Calculated properties

crystal & symmetry & system & method & remark & result & experiment \\
\hline
TaLaBa2O6 & C2/m & - & hybrid DFT (HSE06) & - & theoretical minimum direct band gap 5.184 eV & - \\
GaAgMg2Te4 & I-42m & - & r²SCAN+SOC & - & theoretical minimum direct band gap 1.528 eV & - \\
SnPb5Se6 & P-3m1 & - & DFT (LDA) & doubtful: the gap is so narrow that the bands may be crossed or inverted & theoretical minimum direct band gap 0.076 eV & - \\
ordered Sn0.75Si0.25O2 & P-4m2 & external pressure of 2.5 GPa & rMGGAC & - & theoretical minimum direct band gap 3.181 eV & - \\
LuNaS2 & R-3m & (0001)-plane biaxial strain: -1.5% & DD-RSH-CAM & - & theoretical minimum direct band gap 4.901 eV & - \\
InSc2Y3N6 & P4/mmm & - & HLE17 & - & theoretical minimum direct band gap 0.754 eV & - \\
As4O2S2TeSe & Cm & - & DD-r²SCANH & - & theoretical minimum direct band gap 1.693 eV & - \\
CdSe & R3m & uniaxially strained by -3% along [1-100], zero transverse strain & optB88-vdW & - & theoretical minimum direct band gap 0.477 eV & unstrained CdSe (wurtzite, P63mc): band gap 1.75 eV (300 K) \\
Ba3SeTe2 & P-3m1 & - & DFT (r2SCAN) & - & theoretical minimum direct band gap 2.344 eV & - \\
Sr2Cu2SSeF2 & P4mm & - & hybrid DFT (HSE06) & - & theoretical minimum direct band gap 2.693 eV & - \\
YSc2N3 & Cmcm & - & mTASK & - & theoretical minimum direct band gap 1.072 eV & - \\
ordered Cd0.4Hg0.6Te & R3m & (0001)-plane biaxial strain: -3% & hybrid DFT (HSE06) & - & theoretical minimum direct band gap 0.413 eV & - \\
AlGa4As3N2 & C2 & external pressure of 8 GPa & HISS & - & theoretical minimum direct band gap 2.025 eV & - \\
Al3BP3As & Pmm2 & (001)-plane biaxial strain: -1.5% & hybrid DFT (HSE06) & - & theoretical minimum direct band gap 1.530 eV & - \\
Zn3PbSe4 & P-43m & constrained to the PbZn3S4 lattice & DFT (r2SCAN) & - & theoretical minimum direct band gap 1.665 eV & - \\
Ag2MgSiSe4 & I-42m & - & SCAN & - & theoretical minimum direct band gap 1.209 eV & - \\
Cd2SrO3 & P-3m1 & - & PBEsol+D3 & - & theoretical minimum direct band gap 0.745 eV & - \\
CaMgO2 & R-3m & -2.4% biaxial strain in (0001), no Poisson relaxation & hybrid DFT (HSE06) & - & theoretical minimum direct band gap 6.448 eV & - \\
ordered Cd0.2Zn0.8Se0.8Te0.2 & Imm2 & - & DFT (r2SCAN) & - & theoretical minimum direct band gap 1.208 eV & - \\
AuLaSe2 & Pnnm & - & GW (G₀W₀@r²SCAN) & - & theoretical minimum direct band gap 2.271 eV & - \\
GaAl3In2As4P2 & Cm & external pressure of 2 GPa & DFT (r2SCAN) & - & theoretical minimum direct band gap 1.163 eV & - \\
CdPb5Se6 & C2/m & - & hybrid DFT (HSE06) & - & theoretical minimum direct band gap 1.225 eV; directionally averaged hole effective mass (harmonic mean) 0.465 m_e & - \\
BiCaAsO6 & P312 & - & hybrid DFT (HSE06) & - & theoretical minimum direct band gap 3.423 eV; directionally averaged hole effective mass (harmonic mean) 4.493 m_e & - \\
AlGa2As3 & Cmc21 & - & HISS & - & theoretical minimum direct band gap 2.108 eV & - \\